First-principles data

r2SCAN meta-GGA gives the O atom (of those within 4 Å) whose 1s level changes most at an O vacancy holding one H (charge -1; with two electrons trapped on metals) in amorphous-phase Ga2O3 (remark: such values missed their lab check; a learned potential made the glass; some sites aren't minima in HSE06; some sites include a lasting rearrangement of the glass) a size of the quadrupole coupling C_Q of ¹⁷O (mean over 27 sites) of 5.10 MHz, a size of the quadrupole coupling C_Q of ¹⁷O (lowest of 27 sites) of 2.84 MHz, a size of the quadrupole coupling C_Q of ¹⁷O (highest of 27 sites) of 7.38 MHz, a scatter (1σ) of the size of the quadrupole coupling C_Q of ¹⁷O (over 27 sites) of 0.98 MHz, a size of the quadrupole coupling C_Q of ¹⁷O (mean over the 4 sites where it's bonded to 2 Ga) of 5.09 MHz and a size of the quadrupole coupling C_Q of ¹⁷O (mean over the 22 sites where it's bonded to 3 Ga) of 5.20 MHz.